NaIrSe₂ [R3m] (with the lattice vectors of NaIrS₂) was studied in GW (G0W0@r2SCAN), where its theoretical lowest direct bandgap equals 1.487 eV.